Computed values

hexagonal close-packed Cd, +2% biaxial strain in the (0001) plane by r2SCAN -> lowest optical phonon at the zone centre (negative if imaginary) 37.10 cm⁻¹
hexagonal La2O3 (P-3m1, no. 164) by PBE -> lowest optical phonon at the zone centre (negative if imaginary) 98.66 cm⁻¹
TaNbRu2 (P4mm) by PBEsol -> lowest optical phonon at the zone centre (negative if imaginary) 26.66 cm⁻¹
Hg2SeTe (R3m, no. 160), on the lattice of Cd2SeTe by AM05 -> lowest optical phonon at the zone centre (negative if imaginary) 15.45 cm⁻¹